Calculated properties

Task: estimate the r2SCAN meta-GGA result for indium replacing gold ($\mathrm{In_{Au}}$) in tetragonal AuCa$_{2}$Pt in P4/mmm (1-in-8 replacement).
Answer: density of states within about 0.4 eV of the Fermi level 0.414 states/eV per atom

Q: What does OFR2 give for Sc2Ni6Ge in C2/m?
A: The density of states within about 0.4 eV of the Fermi level is 0.714 states/eV per atom.

Q: What does DFT (PBEsol) give for a neutral nitrogen monovacancy ($\mathrm{V_{N}}$) (next to 6 W) in hexagonal Cr$_{2}$N$_{5}$W$_{3}$ in P$\bar{6}$m2 (40 atoms per supercell)?
A: The density of states within about 0.4 eV of the Fermi level is 0.620 states/eV per atom.

Q: What does rSCAN give for cubic AuNiSb in F$\bar{4}$3m?
A: The density of states within about 0.4 eV of the Fermi level is 0.531 states/eV per atom.

Task: estimate the HSE06 hybrid DFT result for tetragonal AgGa$_{6}$Sr in P4/mmm.
Answer: density of states within about 0.4 eV of the Fermi level 0.241 states/eV per atom

Q: What does r2SCAN meta-GGA give for a neutral tellurium-on-silicon antisite ($\mathrm{Te_{Si}}$) in rhombohedral Sc$_{8}$SeSi$_{3}$Te$_{4}$ in R$\bar{3}$m (32 atoms per supercell)?
A: The density of states within about 0.4 eV of the Fermi level is 0.403 states/eV per atom.

Task: estimate the MS-PBEl result for copper replacing rhodium ($\mathrm{Cu_{Rh}}$) in trigonal Mg$_{6}$PtRh$_{2}$ in P$\bar{3}$m1 (1-in-8 replacement).
Answer: density of states within about 0.4 eV of the Fermi level 0.355 states/eV per atom

Task: estimate the HSE06 hybrid DFT result for Pt4SSe6Te in Cm (remark: doubtful).
Answer: density of states within about 0.4 eV of the Fermi level 0.126 states/eV per atom